{"compound": "L10 MgIn", "system": "(001) single crystal, transport along [100], fully diffuse surface scattering (p = 0)", "method": "r²SCAN + a Boltzmann size-effect model", "remark": "not checked against measurements; its bulk resistivity comes from a calculation that missed its lab check", "line resistivity at 295 K (5 nm CD, aspect ratio 1) [μΩ·cm]": 14.3, "line resistivity at 295 K (10 nm CD, aspect ratio 1) [μΩ·cm]": 9.60, "line resistivity at 295 K (20 nm CD, aspect ratio 1) [μΩ·cm]": 7.28}
{"compound": "SrPd5", "space_group": "P6/mmm", "system": "(10-11) single crystal, transport along [-12-10], fully diffuse surface scattering (p = 0)", "method": "r²SCAN + a Boltzmann size-effect model", "remark": "not checked against measurements; its bulk resistivity comes from a calculation that missed its lab check", "line resistivity at 295 K (5 nm CD, aspect ratio 1) [μΩ·cm]": 46.3, "line resistivity at 295 K (10 nm CD, aspect ratio 1) [μΩ·cm]": 34.4, "line resistivity at 295 K (20 nm CD, aspect ratio 1) [μΩ·cm]": 28.1}
{"compound": "ε-Cu3Sn", "space_group": "Pmmn", "system": "orientation-averaged, single crystal, fully diffuse surfaces, a < b", "method": "r²SCAN + a Boltzmann size-effect model", "remark": "not checked against measurements; its bulk resistivity comes from a calculation that missed its lab check", "line resistivity at 295 K (5 nm CD, aspect ratio 1) [μΩ·cm]": 25.2, "line resistivity at 295 K (10 nm CD, aspect ratio 1) [μΩ·cm]": 15.7, "line resistivity at 295 K (20 nm CD, aspect ratio 1) [μΩ·cm]": 10.8, "line resistivity at 295 K (50 nm CD, aspect ratio 1) [μΩ·cm]": 7.88}
{"compound": "L12 TaRh3", "system": "(111) single crystal, transport along [10-1], fully diffuse surface scattering (p = 0)", "method": "r²SCAN + a Boltzmann size-effect model", "remark": "not checked against measurements; its bulk resistivity comes from a calculation that missed its lab check", "line resistivity at 295 K (5 nm CD, aspect ratio 1) [μΩ·cm]": 28.9, "line resistivity at 295 K (10 nm CD, aspect ratio 1) [μΩ·cm]": 18.7, "line resistivity at 295 K (20 nm CD, aspect ratio 1) [μΩ·cm]": 13.4}
{"compound": "Re2C", "space_group": "P63/mmc", "system": "(10-10) single crystal, transport along [-12-10], fully diffuse surface scattering (p = 0)", "method": "r²SCAN + a Boltzmann size-effect model", "remark": "not checked against measurements; its bulk resistivity comes from a calculation that missed its lab check", "line resistivity at 295 K (5 nm CD, aspect ratio 1) [μΩ·cm]": 42.4, "line resistivity at 295 K (10 nm CD, aspect ratio 1) [μΩ·cm]": 26.5, "line resistivity at 295 K (20 nm CD, aspect ratio 1) [μΩ·cm]": 18.5}
{"compound": "LaPd", "space_group": "Cmcm", "system": "(001)-oriented single crystal, current in the (001) plane at 90° to [100], completely diffuse boundary scattering at the surfaces", "method": "r²SCAN + a Boltzmann size-effect model", "remark": "not checked against measurements; its bulk resistivity comes from a calculation that missed its lab check", "line resistivity at 295 K (5 nm CD, aspect ratio 1) [μΩ·cm]": 69.1, "line resistivity at 295 K (10 nm CD, aspect ratio 1) [μΩ·cm]": 48.5, "line resistivity at 295 K (20 nm CD, aspect ratio 1) [μΩ·cm]": 38.8}
{"compound": "B2 PdAl", "space_group": "Pm-3m", "system": "averaged over orientations, single crystal with fully diffuse surfaces", "method": "r²SCAN+SOC + a Boltzmann size-effect model", "remark": "not checked against measurements; its bulk resistivity comes from a calculation that missed its lab check", "line resistivity at 295 K (5 nm CD, aspect ratio 1) [μΩ·cm]": 24.6, "line resistivity at 295 K (10 nm CD, aspect ratio 1) [μΩ·cm]": 16.2, "line resistivity at 295 K (20 nm CD, aspect ratio 1) [μΩ·cm]": 11.9, "line resistivity at 295 K (50 nm CD, aspect ratio 1) [μΩ·cm]": 9.18}
{"compound": "D022 tantalum trialuminide", "space_group": "I4/mmm", "system": "(001) surface orientation, in-plane transport direction orthogonal to [100], no grain boundaries, purely diffuse surface scattering, D0_22-ordered tetragonal phase", "method": "r²SCAN + a Boltzmann size-effect model", "remark": "not checked against measurements; its bulk resistivity comes from a calculation that missed its lab check", "line resistivity at 295 K (5 nm CD, aspect ratio 1) [μΩ·cm]": 143, "line resistivity at 295 K (10 nm CD, aspect ratio 1) [μΩ·cm]": 85.2, "line resistivity at 295 K (20 nm CD, aspect ratio 1) [μΩ·cm]": 55.1}
{"compound": "fcc Ir", "space_group": "Fm-3m", "system": "(110) top surface, current in that plane and perpendicular to [1-10], single crystal with fully diffuse surfaces", "method": "r²SCAN + a Boltzmann size-effect model", "remark": "not checked against measurements", "line resistivity at 295 K (5 nm CD, aspect ratio 1) [μΩ·cm]": 13.7, "line resistivity at 295 K (10 nm CD, aspect ratio 1) [μΩ·cm]": 9.06, "line resistivity at 295 K (20 nm CD, aspect ratio 1) [μΩ·cm]": 6.75}
{"compound": "CaCu2Si2", "space_group": "I4/mmm", "system": "(110)-oriented single crystal, current in the (110) plane at 90° to [1-11], completely diffuse boundary scattering at the surfaces", "method": "r²SCAN + a Boltzmann size-effect model", "remark": "not checked against measurements; its bulk resistivity comes from a calculation that missed its lab check", "line resistivity at 295 K (5 nm CD, aspect ratio 1) [μΩ·cm]": 36.0, "line resistivity at 295 K (10 nm CD, aspect ratio 1) [μΩ·cm]": 22.2, "line resistivity at 295 K (20 nm CD, aspect ratio 1) [μΩ·cm]": 15.2}
{"compound": "Au2InGa2", "space_group": "P63/mmc", "system": "(10-11) top surface, current in that plane and perpendicular to [-12-10], single crystal with fully diffuse surfaces", "method": "r²SCAN + a Boltzmann size-effect model", "remark": "not checked against measurements; its bulk resistivity comes from a calculation that missed its lab check", "line resistivity at 295 K (5 nm CD, aspect ratio 1) [μΩ·cm]": 72.4, "line resistivity at 295 K (10 nm CD, aspect ratio 1) [μΩ·cm]": 45.7, "line resistivity at 295 K (20 nm CD, aspect ratio 1) [μΩ·cm]": 32.2}
{"compound": "ZrAu3", "space_group": "Pmmn", "system": "(001) surface on top, [100] current flow, single-crystal, purely diffuse surfaces, a the shorter of the a and b axes", "method": "r²SCAN + a Boltzmann size-effect model", "remark": "not checked against measurements; its bulk resistivity comes from a calculation that missed its lab check", "line resistivity at 295 K (5 nm CD, aspect ratio 1) [μΩ·cm]": 71.8, "line resistivity at 295 K (10 nm CD, aspect ratio 1) [μΩ·cm]": 50.8, "line resistivity at 295 K (20 nm CD, aspect ratio 1) [μΩ·cm]": 40.8}
{"compound": "Li2MgIn", "space_group": "Fm-3m", "system": "monocrystalline, zero surface specularity, mean over crystallographic orientations", "method": "PBEsol + a Boltzmann size-effect model", "remark": "not checked against measurements; its bulk resistivity comes from a calculation that missed its lab check", "line resistivity at 295 K (5 nm CD, aspect ratio 1) [μΩ·cm]": 31.4, "line resistivity at 295 K (10 nm CD, aspect ratio 1) [μΩ·cm]": 20.1, "line resistivity at 295 K (20 nm CD, aspect ratio 1) [μΩ·cm]": 14.3, "line resistivity at 295 K (50 nm CD, aspect ratio 1) [μΩ·cm]": 11.0}
{"compound": "beta1-NiZn", "system": "monocrystalline, zero surface specularity, mean over crystallographic orientations", "method": "RPBE + a Boltzmann size-effect model", "remark": "not checked against measurements; its bulk resistivity comes from a calculation that missed its lab check", "line resistivity at 295 K (5 nm CD, aspect ratio 1) [μΩ·cm]": 27.8, "line resistivity at 295 K (10 nm CD, aspect ratio 1) [μΩ·cm]": 16.2, "line resistivity at 295 K (20 nm CD, aspect ratio 1) [μΩ·cm]": 10.4, "line resistivity at 295 K (50 nm CD, aspect ratio 1) [μΩ·cm]": 6.83}
{"compound": "D022 TaPd3", "space_group": "I4/mmm", "system": "(110)-oriented single crystal, current in the (110) plane at 90° to [1-11], completely diffuse boundary scattering at the surfaces", "method": "r²SCAN + a Boltzmann size-effect model", "remark": "not checked against measurements; its bulk resistivity comes from a calculation that missed its lab check", "line resistivity at 295 K (5 nm CD, aspect ratio 1) [μΩ·cm]": 40.3, "line resistivity at 295 K (10 nm CD, aspect ratio 1) [μΩ·cm]": 25.0, "line resistivity at 295 K (20 nm CD, aspect ratio 1) [μΩ·cm]": 17.2}
{"compound": "TiPt8", "space_group": "I4/mmm", "system": "(110)-oriented single crystal, current in the (110) plane at 90° to [001], completely diffuse boundary scattering at the surfaces", "method": "r²SCAN + a Boltzmann size-effect model", "remark": "not checked against measurements; its bulk resistivity comes from a calculation that missed its lab check", "line resistivity at 295 K (5 nm CD, aspect ratio 1) [μΩ·cm]": 31.0, "line resistivity at 295 K (10 nm CD, aspect ratio 1) [μΩ·cm]": 21.9, "line resistivity at 295 K (20 nm CD, aspect ratio 1) [μΩ·cm]": 17.2}
{"compound": "MnP-type nickel monosilicide", "system": "(111) single crystal, transport along [1-10], fully diffuse surface scattering (p = 0)", "method": "r²SCAN + a Boltzmann size-effect model", "remark": "not checked against measurements; its bulk resistivity comes from a calculation that missed its lab check", "line resistivity at 295 K (5 nm CD, aspect ratio 1) [μΩ·cm]": 30.8, "line resistivity at 295 K (10 nm CD, aspect ratio 1) [μΩ·cm]": 19.5, "line resistivity at 295 K (20 nm CD, aspect ratio 1) [μΩ·cm]": 13.8}
{"compound": "CaCu2Ge2", "space_group": "I4/mmm", "system": "(001) top surface, current along [100], single crystal with fully diffuse surfaces", "method": "r²SCAN + a Boltzmann size-effect model", "remark": "not checked against measurements; its bulk resistivity comes from a calculation that missed its lab check", "line resistivity at 295 K (5 nm CD, aspect ratio 1) [μΩ·cm]": 43.1, "line resistivity at 295 K (10 nm CD, aspect ratio 1) [μΩ·cm]": 27.0, "line resistivity at 295 K (20 nm CD, aspect ratio 1) [μΩ·cm]": 19.0}
{"compound": "Ni5Al3", "space_group": "Cmmm", "system": "(011) surface on top, [100] current flow, single-crystal, purely diffuse surfaces, a the shorter of the a and b axes", "method": "r²SCAN + a Boltzmann size-effect model", "remark": "not checked against measurements; its bulk resistivity comes from a calculation that missed its lab check", "line resistivity at 295 K (5 nm CD, aspect ratio 1) [μΩ·cm]": 33.9, "line resistivity at 295 K (10 nm CD, aspect ratio 1) [μΩ·cm]": 22.3, "line resistivity at 295 K (20 nm CD, aspect ratio 1) [μΩ·cm]": 16.3}
{"compound": "Ti2InC", "space_group": "P63/mmc", "system": "(10-11)-oriented single crystal, current in the (10-11) plane at 90° to [-12-10], completely diffuse boundary scattering at the surfaces", "method": "r²SCAN + a Boltzmann size-effect model", "remark": "not checked against measurements; its bulk resistivity comes from a calculation that missed its lab check", "line resistivity at 295 K (5 nm CD, aspect ratio 1) [μΩ·cm]": 162, "line resistivity at 295 K (10 nm CD, aspect ratio 1) [μΩ·cm]": 104, "line resistivity at 295 K (20 nm CD, aspect ratio 1) [μΩ·cm]": 73.4}
{"compound": "CrB-type vanadium monoboride", "system": "(101) single crystal, transport along [10-1], fully diffuse surface scattering (p = 0)", "method": "r²SCAN + a Boltzmann size-effect model", "remark": "not checked against measurements; its bulk resistivity comes from a calculation that missed its lab check", "line resistivity at 295 K (5 nm CD, aspect ratio 1) [μΩ·cm]": 40.4, "line resistivity at 295 K (10 nm CD, aspect ratio 1) [μΩ·cm]": 25.8, "line resistivity at 295 K (20 nm CD, aspect ratio 1) [μΩ·cm]": 18.3}
{"compound": "Ta3B2", "space_group": "P4/mbm", "system": "monocrystalline, zero surface specularity, mean over crystallographic orientations", "method": "PBEsol + a Boltzmann size-effect model", "remark": "not checked against measurements; its bulk resistivity comes from a calculation that missed its lab check", "line resistivity at 295 K (5 nm CD, aspect ratio 1) [μΩ·cm]": 38.9, "line resistivity at 295 K (10 nm CD, aspect ratio 1) [μΩ·cm]": 23.9, "line resistivity at 295 K (20 nm CD, aspect ratio 1) [μΩ·cm]": 16.2, "line resistivity at 295 K (50 nm CD, aspect ratio 1) [μΩ·cm]": 11.6}
{"compound": "Sc3MgRu2", "space_group": "P4/mmm", "system": "(101)-oriented single crystal, current in the (101) plane at 90° to [010], completely diffuse boundary scattering at the surfaces", "method": "r²SCAN + a Boltzmann size-effect model", "remark": "not checked against measurements; its bulk resistivity comes from a calculation that missed its lab check", "line resistivity at 295 K (5 nm CD, aspect ratio 1) [μΩ·cm]": 26.2, "line resistivity at 295 K (10 nm CD, aspect ratio 1) [μΩ·cm]": 18.3, "line resistivity at 295 K (20 nm CD, aspect ratio 1) [μΩ·cm]": 14.3}
{"compound": "Ti3B4", "space_group": "Immm", "system": "(011)-oriented single crystal, current in the (011) plane at 90° to [100], completely diffuse boundary scattering at the surfaces", "method": "r²SCAN + a Boltzmann size-effect model", "remark": "not checked against measurements; its bulk resistivity comes from a calculation that missed its lab check", "line resistivity at 295 K (5 nm CD, aspect ratio 1) [μΩ·cm]": 68.2, "line resistivity at 295 K (10 nm CD, aspect ratio 1) [μΩ·cm]": 43.7, "line resistivity at 295 K (20 nm CD, aspect ratio 1) [μΩ·cm]": 31.0}
{"compound": "LiRhGa2", "space_group": "Fm-3m", "system": "(111) top surface, current along [10-1], single crystal with fully diffuse surfaces", "method": "r²SCAN + a Boltzmann size-effect model", "remark": "not checked against measurements; its bulk resistivity comes from a calculation that missed its lab check", "line resistivity at 295 K (5 nm CD, aspect ratio 1) [μΩ·cm]": 33.2, "line resistivity at 295 K (10 nm CD, aspect ratio 1) [μΩ·cm]": 24.4, "line resistivity at 295 K (20 nm CD, aspect ratio 1) [μΩ·cm]": 20.2}
{"compound": "vanadium aluminium carbide MAX phase", "space_group": "P63/mmc", "system": "monocrystalline, zero surface specularity, mean over crystallographic orientations", "method": "PBEsol + a Boltzmann size-effect model", "remark": "not checked against measurements; its bulk resistivity comes from a calculation that missed its lab check", "line resistivity at 295 K (5 nm CD, aspect ratio 1) [μΩ·cm]": 59.4, "line resistivity at 295 K (10 nm CD, aspect ratio 1) [μΩ·cm]": 41.2, "line resistivity at 295 K (20 nm CD, aspect ratio 1) [μΩ·cm]": 32.1, "line resistivity at 295 K (50 nm CD, aspect ratio 1) [μΩ·cm]": 26.8}
{"compound": "Sm-type elemental lithium", "system": "(11-20)-oriented single crystal, current in the (11-20) plane at 90° to [1-100], completely diffuse boundary scattering at the surfaces", "method": "r²SCAN + a Boltzmann size-effect model", "remark": "not checked against measurements", "line resistivity at 295 K (5 nm CD, aspect ratio 1) [μΩ·cm]": 32.7, "line resistivity at 295 K (10 nm CD, aspect ratio 1) [μΩ·cm]": 20.3, "line resistivity at 295 K (20 nm CD, aspect ratio 1) [μΩ·cm]": 14.2}
{"compound": "Pt2Al3", "space_group": "P-3m1", "system": "(10-11) top surface, current along [-12-10], single crystal with fully diffuse surfaces", "method": "r²SCAN + a Boltzmann size-effect model", "remark": "not checked against measurements; its bulk resistivity comes from a calculation that missed its lab check", "line resistivity at 295 K (5 nm CD, aspect ratio 1) [μΩ·cm]": 28.5, "line resistivity at 295 K (10 nm CD, aspect ratio 1) [μΩ·cm]": 17.2, "line resistivity at 295 K (20 nm CD, aspect ratio 1) [μΩ·cm]": 11.2}
{"compound": "fcc copper", "system": "(111)-oriented single crystal, current in the (111) plane at 90° to [10-1], completely diffuse boundary scattering at the surfaces", "method": "r²SCAN + a Boltzmann size-effect model", "remark": "not checked against measurements", "line resistivity at 295 K (5 nm CD, aspect ratio 1) [μΩ·cm]": 15.5, "line resistivity at 295 K (10 nm CD, aspect ratio 1) [μΩ·cm]": 8.55, "line resistivity at 295 K (20 nm CD, aspect ratio 1) [μΩ·cm]": 5.05}
{"compound": "Ta2AlC MAX phase", "space_group": "P63/mmc", "system": "(10-11) top surface, current along [-12-10], single crystal with fully diffuse surfaces", "method": "r²SCAN + a Boltzmann size-effect model", "remark": "not checked against measurements; its bulk resistivity comes from a calculation that missed its lab check", "line resistivity at 295 K (5 nm CD, aspect ratio 1) [μΩ·cm]": 22.9, "line resistivity at 295 K (10 nm CD, aspect ratio 1) [μΩ·cm]": 16.5, "line resistivity at 295 K (20 nm CD, aspect ratio 1) [μΩ·cm]": 13.1}
{"compound": "Os2Al3", "space_group": "I4/mmm", "system": "monocrystalline, zero surface specularity, mean over crystallographic orientations", "method": "PBEsol + a Boltzmann size-effect model", "remark": "not checked against measurements; its bulk resistivity comes from a calculation that missed its lab check", "line resistivity at 295 K (5 nm CD, aspect ratio 1) [μΩ·cm]": 65.3, "line resistivity at 295 K (10 nm CD, aspect ratio 1) [μΩ·cm]": 42.9, "line resistivity at 295 K (20 nm CD, aspect ratio 1) [μΩ·cm]": 31.6, "line resistivity at 295 K (50 nm CD, aspect ratio 1) [μΩ·cm]": 25.0}
{"compound": "HfRh3", "space_group": "Pm-3m", "system": "(111) single crystal, transport along [10-1], fully diffuse surface scattering (p = 0)", "method": "r²SCAN + a Boltzmann size-effect model", "remark": "not checked against measurements; its bulk resistivity comes from a calculation that missed its lab check", "line resistivity at 295 K (5 nm CD, aspect ratio 1) [μΩ·cm]": 27.1, "line resistivity at 295 K (10 nm CD, aspect ratio 1) [μΩ·cm]": 19.1, "line resistivity at 295 K (20 nm CD, aspect ratio 1) [μΩ·cm]": 15.0}